MgCd3O4 (space group Cmmm) by EV93 → calculated band gap 0.29 eV